First-principles data

Within r2SCAN meta-GGA, BiCuNiS3 [P212121] (at 300 K) is found to have a median MFP of heat-carrying phonons of 66 nm, a median v_g of heat-carrying phonons of 1.7 km s⁻¹ and a median lifetime of heat-carrying phonons of 42 ps.
ZnBeS2 [R3m] was studied in r2SCAN meta-GGA (remark: signs depend on the cell's orientation), where its optical-phonon contribution to the Pockels tensor element r33 equals 0.01 pm/V, its optical-phonon contribution to the Pockels tensor element r22 equals -0.17 pm/V, its optical-phonon contribution to the Pockels tensor element r51 equals -0.06 pm/V and its optical-phonon contribution to the Pockels tensor element r13 equals -0.10 pm/V.
Within r²SCAN+rVV10, Cu2MgSnTe4 [I-42m] (at 300 K) is found to have a frequency at 50% cumulative lattice thermal conductivity of 28 cm⁻¹ and a frequency at 90% cumulative lattice thermal conductivity of 67 cm⁻¹.
Within r2SCAN meta-GGA, LaMg8Zn4 [I4/mmm] is found to have an a-axis plasma energy of 3.8 eV and a ħω_p,c of 5.8 eV.